Computed values

r2SCAN-D4//ωB97X-D3(BJ) gives the gas-phase dissociative electron attachment e⁻ + MoCp2(OMe)2 → MoCp2(OMe) + OCH3⁻ (remark: not checked against measurements) a thermochemical threshold at 0 K of 0.97 eV.

r2SCAN+rVV10 predicts that one triplet O2 molecule in amorphous SiCN:H dielectric whose H atomic fraction is 39% (represented by Si$_{36}$N$_{22}$C$_{28}$H$_{54}$) (at the bottleneck in one glass model, encircled by 13 Si, 10 C and 3 N atoms, centred 1.84 Å from the closest atom of the undistorted host, tightest contact 2.18 Å from guest O to host H) (remark: not checked against measurements; the glass is a bond-switching model; the search can miss sites where the gas takes an electron or reacts) has a percolation barrier for permeation through the glass, measured from the free gas of 0.24 eV, a diffusion barrier (highest point on the lowest-barrier path through the glass, relative to the lowest-energy site) of 0.52 eV and a ZPE correction to the permeation barrier of 0.04 eV.

r2SCAN ΔSCF gives an O atom (of a hydroxyl; neighbours Zn at 1.94 Å (which has 4 O), Ga at 1.94 Å (5 O); H at 0.994 Å; 0.99 Å from the defect) at interstitial H (charge -1; as a hydroxyl; nearest metals Zn at 2.4 Å, Ga at 2.5 Å, Ga at 2.7 Å, Zn at 2.9 Å and Zn at 2.9 Å) in amorphous InGaZnO4 (remark: a learned potential made the glass; it may ionize in a larger cell; metals trap two of the electrons, and in HSE06 such forms are almost never as stable as charge +1; without the cell's charged background, about 0.2 eV higher per unit of positive charge) an O 1s core-level binding energy shift relative to the O average in the defect-free film of 1.04 eV.

r2SCAN+rVV10 on rev-vdW-DF2 geometries gives an ordered monolayer of the amine C18H39N (R-NH2 → RNH2*, R = octadecyl) on bare Cu(100) (5.26 molecules per nm², 2 per cell) (remark: this kind of calculation missed its lab check; such changes were mostly too negative; not every molecule is bonded to the surface) an overlayer-induced change in work function ΔW of -2.21 eV.

PBE0-D3(BJ)//ωB97X-D3(BJ) predicts that the gas-phase ligand exchange Pt(MeCp)(CH3)3 + AlH3 → PtH(MeCp)(CH3)2 + AlH2(CH3) (remark: not checked against measurements) has an enthalpy of the singlet transition state for step 1 of 2 relative to the separated reactants at 298 K of 21.3 kJ/mol.

r2SCAN ΔSCF gives an added O atom (bonded to 3 Al at 1.75 to 1.91 Å; 3.5 Å into the amorphous Al2O3 from the electrode's outer plane) at interstitial O (3.5 Å into the amorphous Al2O3 from the electrode's outer plane) in a stack of amorphous Al2O3 between Mo(110) electrodes with 6.2 more O per nm² (remark: atoms' shifts narrowly missed their lab check; one small model of the interface; the stack has a lower, rebuilt form; includes a wider rearrangement of the stack; the oxide's binding energies are probably too high) an O 1s XPS peak position in binding energy (E$_F$ = 0, calibrated to one measured peak) of 531.69 eV.

HSE gives Ti on Hf's site in monoclinic HfO2 [P21/c] (charge +1, spin 1/2, about C1 symmetry, nucleus: O with 3 Hf at 2.03 to 2.18 Å, 2.76 Å from the atom with the most spin) an isotropic hyperfine interaction with the oxygen-17 nucleus of -7.25 MHz, a ¹⁷O anisotropic hfi parameter (A∥ − a)/2 of -6.94 MHz, a ∫(ρ↑ − ρ↓) dV over the atom's Voronoi cell of 0.038 electrons, a N$_s$↑ − N$_s$↓ in the atom's PAW sphere of 0.001 electrons and a site-projected net spin of p character (PAW sphere) of 0.036 electrons.

DD-r2SCAN predicts that zinc-site molybdenum in wurtzite zinc monoxide (lowest-energy configuration for each charge state) (remark: not checked against measurements) has a (3+/2+) level relative to the valence band maximum of 1.24 eV, a dε(+3/+2)/dP, referenced to the VBM of -36 meV/GPa and a pressure coefficient of E$_C$ − ε(+3/+2) of 52 meV/GPa.

PBE0-D3(BJ)//ωB97X-D3(BJ) predicts that gaseous WCl(NH2)⁺ (quartet, cation of: amidochlorotungsten) (remark: the doublet is spin-contaminated, so the true gap may differ much) has an E$_{elec}$(S = 1/2) − E$_{elec}$(S = 3/2) of 0.61 eV.

r²SCAN predicts that wurtzite Al0.75Sc0.25N with La on 16.7% of the cation sites ((0001) film at -3% biaxial strain, one quasi-random Al28Sc12La8N48 cell) (remark: not checked against measurements) has an a-axis lattice constant of 3.269 Å and a c-axis lattice parameter of 5.374 Å.

HSE06//r2SCAN+rVV10 predicts that initially bare β-Si$_3$N$_4$(10$\bar{1}$0) after 4.5 substitutions per nm², each of 3 O for 2 N (1.32 nm² slab cell) (remark: a rebuilt layer, which a real surface needn't reach; the slab may be too thin) has a ΔV$_{vac}$ relative to the unmodified surface, referenced to the bulk-like potential in the slab interior of -0.84 eV.

HSE predicts that an O atom (bonded to 1 Al at 1.84 Å and 2 Zr at 2.06 to 2.10 Å; 1.7 Å from the defect's centre; 1.3 Å into the amorphous ZrO2 from the interface) at an O vacancy (charge +2; 1.7 Å into the amorphous ZrO2 from the interface) in a stack of a-ZrO$_2$/a-Al$_2$O$_3$ stack (remark: one small model of the interface; includes a wider rearrangement of the stack) has an IAO partial charge on O in the ground state of -0.80 e.